First-principles data

formula; space group; case; functional; result
monoclinic ordered W0.5Mo0.5Se2; C2/m, no. 12; uniaxial strain ∥ [010]: -3%; GFN1-xTB (tight binding); "energy relative to the unstrained cell 8.855 meV/atom; uniaxial stress, positive in tension -5.109 GPa"
AgPbAs; P42/mmc; at 1.5 GPa; revPBE; density of states within about 0.2 eV of the Fermi level 0.259 states/eV per atom